tetragonal Rh2NiGa3 (No. 123) / MACE-MPA-0 (machine-learned potential) / elastic stiffness constant C44 66.98 GPa / ν_VRH 0.364 / longitudinal sound velocity vl (polycrystalline) 4.982 km s⁻¹ / vt (polycrystal) 2.307 km s⁻¹ / θD^el 325.0 K